formula  symmetry  system  method  remark  result
HfSiO4  I41/amd  Co on Hf's site, net spin 3 μB at charge -2 and 2 μB at charge -3  HISS  such values missed their lab check  vertical electron photoionization energy of the defect in charge state -3 1.46 eV; vertical photoluminescence energy for hole capture at charge -3 6.75 eV
monoclinic HfO2  P21/c  W on Hf's site next to interstitial H, net spin 2 μB at charge -1 and 1 μB at charge -2, in a metastable form at charge -1  hybrid DFT (HSE06)  the host also self-traps holes; such barriers missed their lab check, and real ones can be far lower  nonradiative hole capture barrier in the Marcus approximation, charge state -2 before capture 2.31 eV
the aqueous cleavage of the Si-H bond of Si(OSiH3)(SiH3)2-H (a cluster model of silicon's native oxide) by F⁻ with NH4⁺  -  3 further explicit waters, etchant at 1 mol/L, its parts already together, associative path  r2SCAN-D4/SMD//B3LYP-D4  this method missed its lab check; the change with temperature is unreliable  lg(k/s⁻¹) per bond from Eyring theory at 80 °C and c(preassociated etchant) = 1 mol/L 2.6
RuSi  Pm-3m  under a constant hydrostatic pressure of 8 GPa, in tension along [111], other stresses relaxed, stress and strain counted from the hydrostatic state  DFT (r2SCAN)  past the first instability in r2SCAN  H(ε = 10%) − H(ε = 0) in tension 80.1 meV/atom; H(ε = 12.5%) − H(ε = 0) in tension 117.4 meV/atom; H(ε = 15%) − H(ε = 0) in tension 157.6 meV/atom; H(ε = 17.5%) − H(ε = 0) in tension 199.5 meV/atom; H(ε = 20%) − H(ε = 0) in tension 242.0 meV/atom; H(ε = 22.5%) − H(ε = 0) in tension 284.5 meV/atom
hexagonal Re (rhenium)  P6_3/mmc  free-standing (10-10) slab, 1.19 nm thick,, 10 atomic layers, both faces Re-terminated and cut 0.80 Å above the next layer, 300 K, current along [1-210]  PBEsol + non-self-consistent spin-orbit coupling on rescaled r2SCAN geometries  not checked against measurements  Sharvin conductance per unit width 15.0 G₀/nm; ballistic conductance per unit cross-sectional area 0.977 ×10¹⁵ S/m²; ballistic conductance per unit area normalised by its bulk value 1.01; (σ/τ)/(σ/τ)_bulk at equal constant τ 0.798
cubic OsAl  Pm-3m  freestanding 0.59-nm-diameter nanowire oriented along the [100] direction, 6 atoms per repeat, as Al3Os3, 300 K, current along the wire  RPBE on rescaled r2SCAN geometries  not checked against measurements; its moments gain little, and may vanish with more k-points  ballistic conductance at -0.2 eV relative to the Fermi level 4.75 G₀; ballistic conductance at -0.1 eV relative to the Fermi level 5.40 G₀; ballistic conductance at +0.1 eV relative to the Fermi level 3.96 G₀; ballistic conductance at +0.2 eV relative to the Fermi level 3.18 G₀
amorphous In-Zn oxide (In:Zn = 1:5)  -  O atom (bonded to 1 In and 3 Zn at 1.96 to 2.22 Å), defect-free, quenched sample 6  r2SCAN with semicore states  such values missed their lab check; a learned potential made the glass  NQCC C_Q for ¹⁷O 2.75 MHz
α-cristobalite SiO2(101) with 4.9 F per nm²  -  surface F atom (bonded to C of the adsorbate; 0.3 Å above the adsorbate-free surface's top heavy atom) beside reacted CF2 (turned into CF3 (with F from the slab, on Si)), coverage 0.61 per nm²  HSE06 ΔSCF on r2SCAN+rVV10 geometries  its lab check passed, but had no case like this; other products may be lower  BE(F 1s) relative to E_vac of the surface prior to adsorption (single-line experimental calibration) 693.64 eV